| formula | space group | system | method | computed band gap [eV] |
|---|---|---|---|---|
| K2Li2AsBr | R3m | at 2 GPa | DFT (LDA) | 0.22 |
| MoNbSe4 | P21/m, No. 11 | - | DFT-PBE | 0.00 |